{"compound": "orthorhombic tungsten monoboride", "system": "+2.4% biaxial strain in (001), no Poisson relaxation", "experiment": "unstrained WB (β, orthorhombic Bf CrB-type, Cmcm): band gap = 0 eV (metallic, no gap)", "method": "N12", "calculated energy gap [eV]": 0.00}